{"formula": "Ti₄GaC₃", "sg": "R3̄m", "xc": "DFT-r2SCAN", "heat of formation [eV per atom]": -0.9}
{"formula": "ordered CsBr₁.₅Cl₁.₅", "sg": "R3m", "xc": "r²SCAN+rVV10", "ρ [g/cm3]": 3.86, "decomposition energy ΔEd (compound minus competing phases) [meV atom⁻¹]": 8, "energy of cohesion [eV per atom]": 2.52}
{"formula": "Rb2AgPdCl5", "sg": "I4mm", "xc": "DFT-HSE06", "calculated direct band gap [eV]": 1.97, "ρ [g/cm3]": 3.33, "decomposition energy ΔEd (compound minus competing phases) [meV atom⁻¹]": 121}
{"formula": "YIr₂Al", "sg": "R3̄m", "xc": "anisotropic Eliashberg theory in PBEsol", "critical temperature within the anisotropic Migdal–Eliashberg formalism [K]": 1.3}
{"formula": "BaBi₂Sb", "sg": "P4/mmm", "xc": "r²SCAN+rVV10", "bandwidth of hyperbolic dispersion [eV]": 0.00, "chroma C*": 6, "color coordinate L*": 88, "color coordinate a*": 1, "CIE 1976 colour parameter b*": 6, "minimum principal-axis plasma energy ħω_p,min [eV]": 6.26}
{"formula": "Cd2SeCl2", "sg": "P3m1", "xc": "G0W0 with spin-orbit coupling", "calculated band-gap energy [eV]": 1.5}
{"formula": "SrAcTl₂", "sg": "Fm3̄m", "xc": "DFT-PBEsol", "coherence length ξ of the defect-free superconductor [nm]": 208, "λ⟨ω²⟩ [meV²]": 38, "superconducting gap anisotropy on the Fermi surface [%]": 8, "London magnetic penetration depth of the defect-free crystal [nm]": 52, "Allen–Dynes logarithmic average frequency [meV]": 5.8}
{"formula": "Zr₂SnC MAX phase", "xc": "DFT-r2SCAN", "net magnetization [μ_B/atom]": 0.0}